Formula; System; Method; Remark; Result
interstitial O near the interface of SiO2 on Si0.75Ge0.25(001) strained to Si; 1.7 Å into the Si0.75Ge0.25 from interface 1, bonded to 3 Si at charge +2, bonded to 2 Si at charge 0; TASK; "one site in one model; its rebonding leaves an atom further out short of a bond; the same calculation in HSE06 missed its lab check"; U_eff = E(q+1) + E(q−1) − 2E(q) at q = +1 -1.54 eV
a Ga vacancy near the interface of pseudomorphic Al0.25Ga0.75N on GaN(0001); 6.2 Å into the GaN from interface 1, the Ga face, (0001), of GaN against Al0.25Ga0.75N, at a site bonded to 4 N; HISS; "one site in one model; the defect moves or rebonds away from this site; the same calculation in HSE06 missed its lab check"; U_eff = E(q+1) + E(q−1) − 2E(q) at q = +3 0.67 eV
near-interface O interstitial in Si2N2O/Si(001); 1.8 Å into the Si from interface 2, bonded to 2 Si at charge 0, bonded to 2 Si at charge -2; HISS; "one site in one model; the same calculation in HSE06 missed its lab check"; U_eff = E(q+1) + E(q−1) − 2E(q) at q = -1 -3.47 eV
interstitial O near the interface of amorphous Al2O3 on amorphous InGa3Zn2O8; 0.2 Å into the amorphous InGa3Zn2O8 from interface 1, bonded to 1 O at charge +2, bonded to 2 Ga + 2 Zn at charge -2; HISS; "one site in one model; includes a wider rearrangement of the stack; the defect moves or rebonds away from this site; the same calculation in HSE06 missed its lab check"; U_eff = E(q+1) + E(q−1) − 2E(q) at q = +1 0.44 eV
oxygen vacancy near the interface between amorphous Al2O3 and ZnO(11-20); 0.6 Å into the ZnO from interface 2, at a site bonded to 1 Al + 3 Zn; r²SCAN; "one site in one model; the same calculation in HSE06 missed its lab check"; U_eff = E(q+1) + E(q−1) − 2E(q) at q = +1 -0.41 eV
near-interface B interstitial in Si4O5N2/Si(001); 0.5 Å into the amorphous Si4O5N2 from interface 2, bonded to 1 O + 2 Si at charge +1, bonded to 1 N + 1 O + 1 Si at charge -1; TASK; "one site in one model; includes a wider rearrangement of the stack; its depth differs with its charge; the same calculation in HSE06 missed its lab check"; U_eff = E(q+1) + E(q−1) − 2E(q) at q = 0 -0.36 eV
interstitial O near the interface of amorphous Al2O3 on amorphous In3GaZn2O8; 2.3 Å into the amorphous Al2O3 from interface 1, bonded to 2 O at charge +2, bonded to 1 Al + 1 In + 1 Zn at charge -2; TASK; "one site in one model; the defect moves or rebonds away from this site; not converged with the cell's size; its depth differs with its charge; the same calculation in HSE06 missed its lab check"; U_eff = E(q+1) + E(q−1) − 2E(q) at q = +1 0.33 eV
oxygen interstitial defect in a-In-Ga-O, In/Ga = 3/1; at a site where it rests at charge 0 as a peroxide ion, with O bonded to Ga at 2.07 Å, In at 2.25 Å, In at 2.61 Å, and O bonded to In at 2.05 Å, In at 2.19 Å; HSE06 (relaxed in HSE06); "a learned potential made the glass; not checked against measurements, and a related check on crystals missed; one site in one model; includes a lasting rearrangement of the glass; a lower form of another sort isn't counted"; effective correlation energy U_eff -0.48 eV
interstitial H near the interface of amorphous SiO2 on monolayer MoS2; 0.4 Å into the monolayer MoS2 from interface 2, bonded to 1 O at charge +1, bonded to 1 S at charge -1; HISS; "one site in one model; the same calculation in HSE06 missed its lab check"; U_eff = E(q+1) + E(q−1) − 2E(q) at q = 0 -0.06 eV
vacant As site close to the coherent, pseudomorphic In0.5Al0.5As/In0.5Ga0.5As(001) interface; 0.7 Å into the In0.5Ga0.5As from interface 1, at a site bonded to 1 Al + 1 Ga + 2 In; HISS; "one site in one model; the same calculation in HSE06 missed its lab check"; "U_eff = E(q+1) + E(q−1) − 2E(q) at q = +2 -0.56 eV; U_eff = E(q+1) + E(q−1) − 2E(q) at q = +1 1.39 eV; U_eff = E(q+1) + E(q−1) − 2E(q) at q = 0 -0.01 eV; U_eff = E(q+1) + E(q−1) − 2E(q) at q = -1 0.46 eV"
an N vacancy near the interface of SiO2 on Si3N4 (model 2); 2.2 Å into the amorphous Si3N4 from interface 2, at a site bonded to 3 Si; HISS; "one site in one model; not converged with the cell's size; the same calculation in HSE06 missed its lab check"; "U_eff = E(q+1) + E(q−1) − 2E(q) at q = +2 -2.19 eV; U_eff = E(q+1) + E(q−1) − 2E(q) at q = +1 2.90 eV"
interstitial H near the interface of Al2O3 on cation-terminated In0.5Ga0.5As(001); 7.3 Å into the In0.5Ga0.5As from interface 1, the upper cation-terminated (001) face of In0.5Ga0.5As against Al2O3, bonded to 1 As at charge +1, bonded to 1 Ga at charge -1; HISS; "one site in one model; the same calculation in HSE06 missed its lab check"; U_eff = E(q+1) + E(q−1) − 2E(q) at q = 0 -0.58 eV
H interstitial near SiO2 on both polar faces of Al0.25Ga0.75N; 2.6 Å into the Al0.25Ga0.75N from interface 2, the N face, (000-1), of Al0.25Ga0.75N against SiO2, bonded to 1 N at charge +1, bonded to 3 Al at charge -1; HISS; "one site in one model; the H stays a proton, with its electrons on the stack's own atoms; its depth differs with its charge; the same calculation in HSE06 missed its lab check"; U_eff = E(q+1) + E(q−1) − 2E(q) at q = 0 -1.59 eV
an O vacancy near the interface of amorphous La2O3 on amorphous SiO2; 3.3 Å into the amorphous SiO2 from interface 2, at a site bonded to 2 Si; TASK; "one site in one model; a nearby site is lower; a lower state of another sort isn't counted; the same calculation in HSE06 missed its lab check"; U_eff = E(q+1) + E(q−1) − 2E(q) at q = +1 -1.10 eV
an O vacancy near the interface of orthorhombic HfO2(100) on amorphous SiO2; 0.3 Å into the orthorhombic HfO2 from interface 2, at a site bonded to 2 Hf + 1 Si; r²SCAN; "one site in one model; a nearby site is lower; a lower state of another sort isn't counted; the same calculation in HSE06 missed its lab check"; U_eff = E(q+1) + E(q−1) − 2E(q) at q = 0 2.54 eV
O_i defect in amorphous In-Ga-Zn oxide, cation ratio In:Ga:Zn = 2:1:1; at a site where it rests at charge 0 as a peroxide ion, with O bonded to In at 2.18 Å, Ga at 2.19 Å, In at 2.24 Å, and O bonded to In at 2.11 Å; r²SCAN; "a learned potential made the glass; not checked against measurements, and a related check on crystals missed; a single hole may be bound too weakly; one site in one model; a lower form of another sort isn't counted"; effective correlation energy U_eff -0.92 eV
near-interface H interstitial in SiO2/Si(111); 9.0 Å into the Si from interface 2, bonded to 2 Si at charge +1, bonded to 1 Si at charge -1; r²SCAN; "one site in one model; the same calculation in HSE06 missed its lab check"; U_eff = E(q+1) + E(q−1) − 2E(q) at q = 0 -0.04 eV
N_O near the a-Al2O3/a-InGaZn4O7 interface; 0.8 Å into the amorphous Al2O3 from interface 1, at a site bonded to 2 Al + 1 Zn; r²SCAN; "one site in one model; the same calculation in HSE06 missed its lab check"; U_eff = E(q+1) + E(q−1) − 2E(q) at q = 0 2.00 eV
an O vacancy near the interface of HfO2 on Ge(001); 0.4 Å into the amorphous HfO2 from interface 1, the upper (001) face of Ge against HfO2, at a site bonded to 2 Ge + 1 Hf; r²SCAN; "one site in one model; includes a wider rearrangement of the stack; the carrier is trapped on other atoms nearby; the same calculation in HSE06 missed its lab check"; U_eff = E(q+1) + E(q−1) − 2E(q) at q = 0 1.01 eV
O interstitial near SiO2 on both polar faces of GaN; 6.2 Å into the amorphous SiO2 from interface 1, the Ga face, (0001), of GaN against SiO2, bonded to 1 O + 1 Si at charge +1, bonded to 1 Ga + 1 Si at charge -2; HSE06; "one site in one model; its depth differs with its charge; this method missed its lab check"; "U_eff = E(q+1) + E(q−1) − 2E(q) at q = 0 1.27 eV; U_eff = E(q+1) + E(q−1) − 2E(q) at q = -1 1.35 eV"
interstitial C atom close to the interface between Al2O3 and 4H-SiC(0001); 1.0 Å into the amorphous Al2O3 from interface 1, the Si face, (0001), of 4H-SiC against Al2O3, bonded to 1 O + 1 Si at charge +2, bonded to 1 Al + 1 H + 1 O + 1 Si at charge -2; TASK; "one site in one model; includes a wider rearrangement of the stack; the defect moves or rebonds away from this site; not converged with the cell's size; the same calculation in HSE06 missed its lab check"; U_eff = E(q+1) + E(q−1) − 2E(q) at q = -1 0.37 eV
Si vacancy near the interface of a HfO2/SiO2 stack on Si(110); 4.4 Å into the Si from interface 4, the lower (110) face of Si against SiO2, at a site bonded to 4 Si; HSE06; "one site in one model; a nearby site is lower; a lower state of another sort isn't counted; a broken-symmetry spin state; this method missed its lab check"; "U_eff = E(q+1) + E(q−1) − 2E(q) at q = +1 0.47 eV; U_eff = E(q+1) + E(q−1) − 2E(q) at q = 0 0.62 eV; U_eff = E(q+1) + E(q−1) − 2E(q) at q = -1 0.35 eV"
an O vacancy near the interface of HfO2 on GaAs(110); 4.2 Å into the amorphous HfO2 from interface 1, the upper (110) face of GaAs against HfO2, at a site bonded to 4 Hf; HISS; "one site in one model; includes a wider rearrangement of the stack; not converged with the cell's size; the same calculation in HSE06 missed its lab check"; U_eff = E(q+1) + E(q−1) − 2E(q) at q = 0 1.35 eV
V_Ga near the Si3N4/Al0.25Ga0.75N interface on the polar faces of Al0.25Ga0.75N; 3.9 Å into the Al0.25Ga0.75N from interface 2, the N face, (000-1), of Al0.25Ga0.75N against Si3N4, at a site bonded to 4 N; TASK; "one site in one model; a nearby site is lower; a lower state of another sort isn't counted; the defect moves or rebonds away from this site; not converged with the cell's size; the same calculation in HSE06 missed its lab check"; U_eff = E(q+1) + E(q−1) − 2E(q) at q = -2 0.77 eV
single O vacancy in the near-interface region of an amorphous SiO2/(-201)-oriented β-Ga2O3 structure; 0.4 Å into the amorphous SiO2 from interface 2, at a site bonded to 2 Ga + 1 Si; r²SCAN; "one site in one model; the same calculation in HSE06 missed its lab check"; U_eff = E(q+1) + E(q−1) − 2E(q) at q = +1 0.26 eV
Ga_Si near the a-SiO2/a-InGaZnO4 interface; 0.3 Å into the amorphous SiO2 from interface 2, at a site bonded to 4 O; TASK; "one site in one model; involves a charge at which the stack's own anions bond to each other; the same calculation in HSE06 missed its lab check"; U_eff = E(q+1) + E(q−1) − 2E(q) at q = 0 0.77 eV
V_O near the HfO2/InP(001) interface (In-terminated InP); 1.2 Å into the amorphous HfO2 from interface 1, the upper cation-terminated (001) face of InP against HfO2, at a site bonded to 2 Hf + 1 In; TASK; "one site in one model; a nearby site is lower; a lower state of another sort isn't counted; a lower structure may be missing; the same calculation in HSE06 missed its lab check"; U_eff = E(q+1) + E(q−1) − 2E(q) at q = +1 -0.09 eV
Zn on Hf's site near the interface of amorphous HfO2 on amorphous InGaZnO4; 2.6 Å into the amorphous HfO2 from interface 2, at a site bonded to 6 O; TASK; "one site in one model; includes a wider rearrangement of the stack; involves a charge at which the stack's own anions bond to each other; not converged with the cell's size; the same calculation in HSE06 missed its lab check"; "U_eff = E(q+1) + E(q−1) − 2E(q) at q = +1 1.82 eV; U_eff = E(q+1) + E(q−1) − 2E(q) at q = 0 -0.23 eV"
interstitial H near the interface of pseudomorphic Si on Si0.75Ge0.25(001); 4.1 Å into the Si from interface 1, bonded to 2 Si at charge +1, bonded to 1 Si at charge -1; HSE06; "one site in one model; this method missed its lab check"; U_eff = E(q+1) + E(q−1) − 2E(q) at q = 0 -0.22 eV
near-interfacial O_i defect in an a-ZrO2/a-Al2O3 stack; 4.9 Å into the amorphous Al2O3 from interface 1, bonded to 2 Al + 1 O at charge +2, bonded to 4 Al at charge -2; HISS; "one site in one model; includes a wider rearrangement of the stack; not converged with the cell's size; the same calculation in HSE06 missed its lab check"; "U_eff = E(q+1) + E(q−1) − 2E(q) at q = 0 1.20 eV; U_eff = E(q+1) + E(q−1) − 2E(q) at q = -1 -0.76 eV"
H interstitial near the amorphous Al2O3/monolayer MoS2 interface; 2.4 Å into the amorphous Al2O3 from interface 1, bonded to 1 O at charge +1, bonded to 1 H at charge -1; HISS; "one site in one model; the defect moves or rebonds away from this site; its depth differs with its charge; the same calculation in HSE06 missed its lab check"; U_eff = E(q+1) + E(q−1) − 2E(q) at q = 0 -3.29 eV
interstitial H near the interface between nitrided SiO2 and the polar faces of 4H-SiC; 0.2 Å into the amorphous SiO2 from interface 2, the C face, (000-1), of 4H-SiC against nitrided SiO2, bonded to 1 N at charge +1, bonded to 1 C at charge -1; TASK; "one site in one model; includes a wider rearrangement of the stack; its rebonding leaves an atom further out short of a bond; the same calculation in HSE06 missed its lab check"; U_eff = E(q+1) + E(q−1) − 2E(q) at q = 0 0.24 eV